Calculated properties

When the reaction Hf* + 4 F* + 3 CF3COOH(g) → Hf vacancy + HfF(CF3COO)3(g) + 3 HF(g) at a top Hf atom (originally bonded to 6 F; already out on the surface, 6.3 Å from its lattice site) on fluorinated m-HfO2(-111) with 18.3 F/nm² (rebuilt surface, 1.31 nm² simulation cell) is calculated with rev-vdW-DF2//r2SCAN+rVV10 (remark: r2SCAN+rVV10 missed its lab check on which materials etch; the surface has many rebuilt forms, and lower ones may exist; the surface is metastable, as it has a lower form), the ΔE_overall per atom removed is 2.68 eV.
When Sr,Ta-codoped polar orthorhombic Hf0.5Zr0.5O2 (Pca2₁) with 6.25% Sr and 12.5% Ta on the cation sites (stress-free, Hf13Zr13Ta4Sr2O64 SQS supercell, one configuration) is calculated with r2SCAN+rVV10 (remark: not checked against measurements), the ε∞ (mean) is 4.92.
We ran LAK on r2SCAN geometries on an O atom (bonded to 1 In, 1 Ga and 1 Zn; 3.48 Å from the defect) at interstitial H (charge -1; as a hydroxyl; nearest metals Zn at 2.4 Å, Zn at 2.5 Å, Ga at 2.5 Å, In at 2.8 Å and Ga at 3.0 Å) in In-Ga-Zn oxide (amorphous, 2:1:3 metal atomic ratio) (remark: such values missed their lab check; a learned potential made the glass; metals trap two of the electrons, and in HSE06 such forms are almost never as stable as charge +1; includes a lasting rearrangement of the glass) and found that its ¹⁷O C_Q is 4.15 MHz.
We ran RPBE on diffusion of the interstitial O along the coincidence interface of B20 CoSi(001) with Ti-terminated TiN(111) (6:15 heterointerface supercell, azimuthal angle 0°, misfit strain of 1.5% and -2.4% accommodated in TiN) (remark: the same calculation in r2SCAN missed its lab check; an idealized interface; not relaxed in its magnetic state; the interface was relaxed in a higher electronic state) and found that its energy change on moving the defect from bulk CoSi to the boundary (negative if energetically favourable) is -3.76 eV.
We ran rev-vdW-DF2 on the band of the Si-O stretch of O bonded to two Al and Si (one mode per cell) at the reacting site after the step O-H* + O-SiMe2(NMe2)* → (O)2SiMe2* + HNMe2 (earlier: SiMe2(NMe2)2 binds at O-H and loses NMe2 as HNMe2) on hydroxylated α-Al2O3(0001), with 15.3 bridging OH per nm² (1.4 nm² cell) (remark: the product may have lower forms) and found that its mean bond length ⟨r⟩ of the stretching bonds is 1.663 Å.
We ran rev-vdW-DF2//r2SCAN+rVV10 on the removal of one surface atom as Nb(g) on Nb(110) + 1.1 S/nm² (adsorbed on the bare surface) (0.92 nm² surface cell) (remark: not checked against measurements; an upper bound) and found that its removal energy at the easiest site found, with any ligands taken from the surface is 8.62 eV.
We ran HISS + one-dimensional multiphonon theory with HSE06 coupling on Al on Si's site in ZrSiO4 [I41/amd] (net spin 1 μB at charge 0 and 0 μB at charge -1) (remark: the same atoms are lower as another defect; from an extrapolated curve; near or past the s-wave limit, so it only shows fast capture; such values missed their lab check badly, and real capture can be far faster) and found that its direct MPE hole capture cross section at 300 K (initial charge -1) is 1.9e-12 cm².
When C on Si's site next to F on O's site in α-quartz SiO2 [P3221] (net spin 0 μB at charge +1 and 1 μB at charge 0, in a metastable form at charge 0) is calculated with DD-r2SCAN (remark: such barriers missed their lab check, and real ones can be far lower), the Eb,p (classical, CC diagram, q = 0 before capture) is 2.01 eV and the Marcus-theory energy barrier to hole capture, initial charge 0 is 1.80 eV.
We ran B3LYP-D4/C-PCM on the third intermediate in the aqueous cleavage of the Mo-O bond of MoO2(OH)-OMoO2OH (a cluster model of MoO3) by HF2⁻ (2 further explicit waters, etchant at 1 mol/L, a path on which the metal first binds the new group; at this point: with the bond whole and a new group other than water on the metal) and found that its r(Mo–O_leaving) is 2.314 Å.
When the reaction Ga(C2H5)3(g) → Ga(C2H5)2* + C2H5* (dissociative adsorption; Ga(C2H5)2 goes to the As atom and C2H5 to the In atom) at a threefold atom at the trench's edge and the dimer atom that it bears (bare In and bare As) on clean InAs(001) beta2(2x4) (2.96 nm² surface cell) is calculated with rev-vdW-DF2//r2SCAN+rVV10 (remark: r2SCAN+rVV10 missed its lab check on barriers), the energy barrier measured from the adsorbed state is 0.03 eV, the TS energy vs. separated reactants is -0.74 eV, the reverse barrier is 0.39 eV and the overall energy barrier (largest rise from any state to a later one) is 0.03 eV.
We ran HSE06 on S on O's site next to Si on Hf's site in monoclinic HfO2 [P21/c] (charge -1, spin 1/2, on the O site with 4 Hf at a mean 2.20 Å, about C1 symmetry, nucleus: S with 1 Si at 2.26 Å and 3 Hf at 2.46 to 2.50 Å, part of the defect, 2.26 Å from the atom with the most spin) (remark: this charge is never the stable one) and found that its ³³S quadrupolar coupling constant CQ is -12.9 MHz, its electric field gradient asymmetry parameter is 0.13, its ∫(ρ↑ − ρ↓) dV over the atom's Voronoi cell is 0.143 electrons, its s contribution to the site's PAW-sphere spin magnetisation is 0.023 electrons, its integrated p spin density inside the atomic PAW sphere is 0.029 electrons and its d contribution to the site's PAW-sphere spin magnetisation is 0.025 electrons.
We ran RPBE on C2H4 adsorbed on W(110), with half a layer of O in threefold hollows (2×1) (coverage 0.88 per nm², intact) and found that its minimum C-W distance between adsorbate C and surface W is 2.24 Å.
When Mg5/Ta(110) (no chemical reaction with the support) is calculated with RPBE (remark: the same calculation in r2SCAN+rVV10 missed its lab check), the E(heaped or upright) − E(flat-lying) is 0.79 eV.
We ran RPBE//rev-vdW-DF2 on the reaction Al(N(CH3)2)(Me-amd)* → Al(Me-amd)* + N(CH3)2* on Al/Cu-terminated η2-CuAl(001) (axes b < c < a) (Me-amd: N,N'-dimethylacetamidinate) (remark: the barrier may be too low, as DFT didn't follow the whole path) and found that its activation energy (Ea) relative to the adsorbed reactant state is 1.54 eV.
When the aqueous oxidation of the Ge-Si bond of Ge(OH)-Si at a corner of a ten-atom cage cut from silicon and capped with H, as on a (111) face, with Si elsewhere (a cluster model of SiGe) by peracetic acid (1 M etchant, +3 explicit H2O, multi-step oxidation) is calculated with PBE0-D3(BJ)/SMD//B3LYP-D4 (remark: this method missed its lab check), the free energy of the pre-reaction complex with respect to the isolated reactants at 25 °C is 9.8 kJ/mol, the free energy of the Si–O bond-forming transition state TS1 relative to the isolated reactants at 25 °C is 74.7 kJ/mol, the Gibbs energy change on forming the intermediate (bond not yet broken) from the isolated reactants at 25 °C is 51.7 kJ/mol, the Gibbs energy of the second transition state relative to the separated reactants (Ge-O forms, Ge-Si breaks and O-O breaks, 25 °C) is 62.9 kJ/mol and the relative Gibbs energy of the post-reaction complex (25 °C, separated reactants as zero) is -393.2 kJ/mol.
We ran ωB97M-V/SMD//B3LYP-D4 on bond-breaking attack by aqueous HF, with H3PO4 present, on the Si–O bond of the low-k SiOCH model cluster Si(OSiH3)(CH3)2–OSiH3 (associative route in 1 M pre-associated etchant with 3 extra explicit solvent waters) (remark: this method missed its lab check) and found that its electronic energy of the reactant complex relative to the isolated reactants is -37.1 kJ/mol, its electronic energy of the first transition structure (Si–F formation accompanied by H transfer) measured from the reactants at infinite separation is 13.1 kJ/mol, its ΔEel(separated reactants → intermediate adduct) is 6.6 kJ/mol, its electronic energy of the second transition state (Si–O bond breaking with hydrogen transfer) with respect to the isolated reactants is 8.6 kJ/mol and its ΔEel(separated reactants → product complex) is -51.9 kJ/mol.
When TiSi2 deposited by thermal ALD (TiF4 pulse, then SiHCl3 pulse, then H2 pulse) on Si/Ti-terminated C54-TiSi2(131) (axes a < b < c) (doses: 10 Pa for 2 s then 100 Pa for 10 s then 100 Pa for 10 s, with 5 s purges) is calculated with a mean-field microkinetic model on RPBE//rev-vdW-DF2 (worse than guessing on published processes) (remark: this model missed its lab check; some by-products' volatility is assumed; etching; that may be false, as this functional puts deposition too far uphill; the amount may depend on the film's assumed reach; etching may be this functional's error), the net areal density of Si atoms added per cycle at 400 °C is -0.97 atoms/nm² and the net areal density of Ti atoms added per cycle at 400 °C is -0.49 atoms/nm².
When F added to a regular Si-Si bond near the interface of SiO2 on unstrained Si0.25Ge0.75(001) (in the Si0.25Ge0.75, 0.7 Å away from interface 2) is calculated with HSE06 (remark: one site in one model; the passivant doesn't stay bonded at the defect; the defect moves or rebonds away from this site), the spin-only total magnetic moment of the supercell, charge state -1 is 0.00 μB, the F–Si bond length, the shortest bond of the F atom, in charge state -1 is 1.658 Å and the IAO charge on the fluorine atom (q = -1) is -0.57 e.
When a surface Si atom (bonded to Si and 2 Ge, and to Si of the adsorbate; level with the adsorbate-free surface's top heavy atom) beside the adsorbed product of the step Si-H* + SiH(NMe2)3 → Si-SiH(NMe2)2* + HNMe2 on hydrogen-passivated Si0.5Ge0.5(100)-2×1 surface (one H on each dimer atom) (surface coverage 0.82 nm⁻²) is calculated with PBEsol ΔSCF on r2SCAN+rVV10 geometries (remark: its lab check passed, but had no case like this; one random arrangement of the alloy; the product may have lower forms), the Si 2p3/2 core-level binding energy (CLBE, from the surface's pre-adsorption vacuum level, aligned to one measured peak) is 103.99 eV and the Si 2p3/2 core-level shift with respect to the substrate line is -0.09 eV.
When C_i migration in Al1 N2 Ti1 [#141] (stable site: C in place of N, N pushed out, fastest path inside the (001) plane, 1 bar partial pressure of both CH4 and H2, dilute, no compound forming) is calculated with r2SCAN + harmonic transition-state theory (remark: not checked against measurements), the log₁₀[Φ/(atoms m⁻¹ s⁻¹)] at 100 °C is -75.8, the log₁₀[Φ/(atoms m⁻¹ s⁻¹)] at 400 °C is -29.9 and the log₁₀[Φ/(atoms m⁻¹ s⁻¹)] at 800 °C is -8.3.
When a C atom (bonded to 3 H and O; one of 3 alike) of intact adsorbed Si(nPr)(OMe)3 on (0001) face of ruthenium with 25% of its hcp hollows filled by oxygen in a 2×2 superstructure (surface coverage 0.57 nm⁻²) is calculated with r2SCAN ΔSCF on r2SCAN+rVV10 geometries (remark: its lab check passed, but had no case like this), the C 1s BE (vs. EF, one-point calibration to experiment) is 286.27 eV.
We ran DD-r2SCAN on a nearest-neighbor Vac_Ga–S_O pair in beta-Ga2O3 (lowest-energy configuration for each charge state) (remark: not checked against measurements) and found that its min eig(Pij), elastic dipole tensor, q = -3, EF − E_VBM = 0 (positive for expansion) is -2.7 eV, its median eigenvalue of Pij for q = -3 and EF = Ev (positive = lattice expansion) is 11.8 eV and its maximum principal elastic dipole, charge -3, EF − E_VBM = 0 (positive for expansion) is 19.2 eV.
We ran HSE06 on B on C's site next to Cl on C's site in 4H-SiC [P63mc] (4H polytype, charge +1, spin 1/2, on the hexagonal site of C and the quasi-cubic site of C, about Cs symmetry, nucleus: Si with 4 C at 1.88 to 1.91 Å and 1 Si at 2.62 Å, 2.62 Å from the atom with the most spin, mean of 2 alike) (remark: the isotropic part lacks core polarization) and found that its Si-29 contact hyperfine constant is -24.1 MHz and its anisotropic part b of the silicon-29 hyperfine interaction (where A∥ = a + 2b) is -1.00 MHz.
We ran DD-r2SCAN on a nearest-neighbor Se_Si–In_Si pair in diamond cubic Si [#227] (total spin moment of 0 μB in the +1 charge state and 1 μB in the 0 charge state) (remark: from an extrapolated curve; such barriers missed their lab check, and real ones can be far lower) and found that its classical electron-capture energy barrier from the crossing of the configuration-coordinate curves, initial charge +1 is 0.30 eV.
When a (001)-oriented ferroelectric KNbO3 film (P4mm) sandwiched between short-circuited ruthenium-terminated RuAl(001) electrodes (16 cation planes thick, ending in NbO2 below and KO above, CsCl-type RuAl strained to fit the film, abrupt single-domain model, polarized toward the top interface, planes counted from the interface that the polarization points away from) is calculated with r2SCAN+rVV10 (remark: not checked against measurements; the electrode is strained by up to 5.8%), the out-of-plane polar cation–anion displacement δz in cation plane 1 is 0.02 Å, the out-of-plane polar cation–anion displacement δz in cation plane 2 is 0.10 Å, the out-of-plane polar cation–anion displacement δz in cation plane 3 is 0.11 Å, the out-of-plane polar cation–anion displacement δz in cation plane 4 is 0.07 Å, the out-of-plane polar cation–anion displacement δz in cation plane 5 is 0.11 Å and the out-of-plane polar cation–anion displacement δz in cation plane 6 is 0.06 Å.
We ran r2SCAN+rVV10//rev-vdW-DF2 on the reaction chd* → cyclo[CH2CHCHCHCHCH]* + H* on Mo(110) precovered with 10.7 CO per nm² (1.12 nm² cell, chd: 1,3-cyclohexadiene) (remark: the same calculation in rev-vdW-DF2 missed its lab check on clean surfaces' barriers; the top lies below the separated reactants or products) and found that its activation energy (Ea) relative to the adsorbed reactant state is -0.03 eV.
We ran HISS on a nearest-neighbor Vac_O–Cu_Zn pair in wurtzite ZnO [#186] (total spin moment of 0 μB in the +1 charge state and 1 μB in the 0 charge state) (remark: a lower electronic state was found; one charge is never the lowest (negative U); such values missed their lab check) and found that its Franck–Condon relaxation energy in charge state +1 after a vertical transition from charge state 0 is 2.95 eV.
When a nearest-neighbor Al_Sn–Al_Sn pair in rutile SnO2 [#136] (charge 0, spin 1, about C1 symmetry, nucleus: Sn with 6 O at 2.05 to 2.21 Å, 2.21 Å from the atom with the most spin) is calculated with r2SCAN on HSE06 geometries, the ∫(ρ↑ − ρ↓) dV over the atom's Voronoi cell is -0.008 electrons.
When P replacing one Si atom near the interface of the Si4O5N2/Si(001) stack after H addition (Si side of interface 1, d = 3.5 Å) is calculated with r²SCAN (remark: one site in one model; its depth differs with its charge; this method missed its lab check), the relaxed Si-H bond length, charge 0 is 1.527 Å, the harmonic wavenumber of the Si-H stretching vibration for charge state 0 is 1887 cm⁻¹, the anharmonic Si-H stretch LVM frequency, charge state 0 is 1785 cm⁻¹, the harmonic Si–²H stretching frequency, charge state 0 is 1358 cm⁻¹ and the anharmonic Si–D stretching-mode wavenumber (q = 0) is 1305 cm⁻¹.
When WO(CH3)2F2 + Al(CH3)3 → WO(CH3)3F + Al(CH3)2F (gas-phase ligand exchange) is calculated with CCSD(T)//ωB97X-D3(BJ) (remark: not checked against measurements), the heat of reaction ΔH at 298 K is -63.8 kJ/mol.
We ran RPBE//rev-vdW-DF2 on the reaction Al(CH3)2Cl* → Al(CH3)Cl* + CH3* on Al-terminated RuAl(100) precovered with 3.1 (Cp) per nm² (surface cell area 1.61 nm²) (remark: the saddle has no imaginary mode on a rigid slab; any barrier to entering the layer is left out) and found that its apparent activation energy relative to the gas-phase reactant is 1.54 eV.
We ran rev-vdW-DF2//r2SCAN+rVV10 on the etch step (*NH)2(*O)Si(OH) + HCl(g) → (*NH)2SiCl(OH) + *OH (HCl breaking the Si-O back bond) on amorphous Si2N2O with 1.7 NH2, 3.4 OH and 3.4 NH per nm² (at the Si that starts bonded to O at 1.62, O at 1.66, N at 1.70 and N at 1.73 Å, whose 1.66 Å bond breaks, 1.18 nm² cell) (remark: not checked against measurements; its edge-sharing tetrahedra may be unusually reactive; one patch of a glass that a learned potential made; one site of one small amorphous model; the surface is metastable, as it has a lower form) and found that its product energy minus the sum of the isolated reactant energies is 0.02 eV.